Task: estimate the r²SCAN result for ordered Fe2Ga0.5Al2.5 [Pmmm].
Answer: ΔE for the lowest-energy site swap of two unlike atoms 0.24 eV

Q: What does r²SCAN+rVV10 give for KZnAs [P4/nmm] (elements: metals)?
A: The ΔE for the lowest-energy site swap of two unlike atoms is 3.41 eV.

Q: What does r²SCAN give for MnFe3Ga [P21/m]?
A: The ΔE for the lowest-energy site swap of two unlike atoms is -0.15 eV.

Task: estimate the r²SCAN result for CaFe2Al3 [P6/mmm] (elements: metals).
Answer: ΔE for the lowest-energy site swap of two unlike atoms 0.97 eV

Task: estimate the r²SCAN result for Ti2AuN MAX phase.
Answer: ΔE for the lowest-energy site swap of two unlike atoms 3.52 eV

Task: estimate the r²SCAN result for zinc-blende GaAs [F-43m] (elements: metals).
Answer: ΔE for the lowest-energy site swap of two unlike atoms 2.64 eV

Q: What does r²SCAN give for Rb2Zn2ThSeS4 [Cmcm] (elements: metals) (remark: another defect is cheaper)?
A: The ΔE for the lowest-energy site swap of two unlike atoms is 1.96 eV.

Q: What does r²SCAN give for OsSi2P4 [Cc]?
A: The ΔE for the lowest-energy site swap of two unlike atoms is 3.51 eV.

Q: What does r²SCAN give for BaIr2P2 [P3221] (elements: metals) (remark: another defect is cheaper)?
A: The ΔE for the lowest-energy site swap of two unlike atoms is 7.65 eV.

Task: estimate the r²SCAN+rVV10 result for OsSiS [Pmn21] (elements: metals).
Answer: ΔE for the lowest-energy site swap of two unlike atoms 4.60 eV

Task: estimate the r²SCAN result for MgSiP2 [P41212].
Answer: ΔE for the lowest-energy site swap of two unlike atoms 1.53 eV

Task: estimate the r²SCAN result for Mn5Ge3 [P63/mcm].
Answer: ΔE for the lowest-energy site swap of two unlike atoms 1.94 eV

Task: estimate the r²SCAN+rVV10 result for Sb2TeSe2 [R-3m] (elements: metals).
Answer: ΔE for the lowest-energy site swap of two unlike atoms 1.26 eV

Q: What does r²SCAN+U give for thortveitite-type Mn2V2O7?
A: The ΔE for the lowest-energy site swap of two unlike atoms is 1.75 eV.

Task: estimate the r²SCAN result for ordered Ga0.5Al0.5O [R-3m].
Answer: ΔE for the lowest-energy site swap of two unlike atoms 2.26 eV

Q: What does r²SCAN give for Sr2Nd2O5 [R-3m] (elements: metals)?
A: The ΔE for the lowest-energy site swap of two unlike atoms is 0.57 eV.

Q: What does r²SCAN give for Hf5Si3 [P63/mcm] (elements: metals) (remark: another defect is cheaper)?
A: The ΔE for the lowest-energy site swap of two unlike atoms is 4.82 eV.

Q: What does r²SCAN give for CoNi2H [P-3m1] (elements: metals)?
A: The ΔE for the lowest-energy site swap of two unlike atoms is 0.00 eV.

Q: What does r²SCAN give for Zr6Ni7Sn6 [P-4m2] (remark: another defect is cheaper)?
A: The ΔE for the lowest-energy site swap of two unlike atoms is 3.18 eV.

Q: What does r²SCAN give for ThAl4C4 [I4/m] (elements: metals)?
A: The ΔE for the lowest-energy site swap of two unlike atoms is 5.24 eV.

Task: estimate the r²SCAN result for Mn3Ir7Si6 [R-3m] (elements: metals).
Answer: ΔE for the lowest-energy site swap of two unlike atoms 0.14 eV

Q: What does r²SCAN give for Nb16Co15Ge16 [I-43m] (elements: metals)?
A: The ΔE for the lowest-energy site swap of two unlike atoms is 4.31 eV.

Q: What does r²SCAN give for Ho2PdSn6 [Cmmm] (remark: another defect is cheaper)?
A: The ΔE for the lowest-energy site swap of two unlike atoms is 2.01 eV.

Task: estimate the r²SCAN+rVV10 result for AgMgGaSe3 [Cm].
Answer: ΔE for the lowest-energy site swap of two unlike atoms 0.21 eV